Calculated properties

r2SCAN+rVV10 predicts that single Ru atom on free-standing monolayer 1H-MoSe2 with one Se of the top layer substituted by O (at the lowest-energy site) has a shortest Ru-Se distance of 2.40 Å.